First-principles data

When Mo(CO)6* → Mo(CO)5* + CO* on Mo(110) is calculated with harmonic transition-state theory on optB88-vdW//rev-vdW-DF2 (remark: the same calculation in rev-vdW-DF2 missed its lab check on barriers), the log10(k_1/s⁻¹), forward step, T = 200 °C is 12.4, the log10(k_1/s⁻¹), forward step, T = 300 °C is 12.5, the log10(k_1/s⁻¹), forward step, T = 400 °C is 12.5, the log₁₀(k_−1/s⁻¹), reverse step, per site with θ = 1 for each reacting adsorbate, T = 300 °C is 2.7 and the log10 of the reactive sticking probability at 300 °C is 0.0. When intact adsorbed Hf(OMe)4 on Ru(0001) with a quarter monolayer of atomic oxygen adsorbed at hcp hollows in a (2×2) arrangement (coverage = 0.99/nm2) is calculated with r2SCAN on r2SCAN+rVV10 geometries, the work function (WF) of the surface with the adsorbed species is 4.46 eV. We ran r2SCAN+rVV10 on Te_Se in free-standing monolayer 2H-MoSe2 and found that its charge state with the lowest formation energy at midgap E_F is 0.00 e. When a substitutional Os atom in germanium (N↑ − N↓ equivalent to 0 μB at q = 0 and 1 μB at q = -1) is calculated with DFT-HSE06, the E(-/0) - E_VBM is 0.78 eV and the E_CBM - E(-/0) is 0.01 eV. When an In atom (bonded to 5 O; 2.32 Å from the defect) at an O vacancy (charge +2; the missing O was bonded to 3 In; nearest metals In at 1.9 Å, In at 2.3 Å, In at 2.4 Å, In at 3.1 Å and Ga at 3.2 Å) in amorphous In-Ga oxide (In:Ga = 1:1) is calculated with LAK on r2SCAN geometries (remark: such values missed their lab check, which had only other elements; a learned potential made the glass), the quadrupole coupling constant C_Q of ¹¹⁵In is 172 MHz. When a C atom (in C2H5; bonded to 3 H and C) of reacted InEt3 (split into C4H10In (on O) and C2H5 (on In)) on bare, unpassivated amorphous InGaZnO4 (coverage = 0.86/nm2) is calculated with r2SCAN on r2SCAN+rVV10 geometries (remark: one small patch, and a learned potential made the glass; other products may be lower), the net Bader charge of the carbon atom in the ground state is 0.04 e, the final-state Bader charge of C, including the core-hole charge is -1.09 e and the gain in QTAIM electron population of the adsorbate due to the core hole (exaggerates the charge transfer) is 0.22. When the reaction O-H* + HfI4 → O-HfI3* + HI at a full inhibitor layer of bis(dimethylamino)dimethylsilane (bound by SiMe2(NMe2)2 + H* → SiC4H12N* + C2H7N; 2.1 per nm²), less one molecule per cell, on a-SiO2 with a surface OH coverage of 4.1 per nm² (1.45 nm² surface unit cell) is calculated with ωB97M-V//r2SCAN+rVV10 (remark: not checked against measurements; one patch of a glass that a learned potential made; the reference layer relaxed to a lower form; the separated products may be too high; the slab has a lower form), the reaction energy including product desorption, relative to the separated reactants is -0.67 eV. We ran harmonic transition-state theory on rev-vdW-DF2 on the elementary step AlH(CH3)2Cl* + Ir(CO)3* → Al(CH3)2Cl* + IrH(CO)3* on Al/Ir-terminated IrAl(110) (remark: this method missed its lab check on barriers) and found that its log₁₀(k_−1/s⁻¹), reverse step, per site with θ = 1 for each reacting adsorbate, T = 300 °C is 7.6.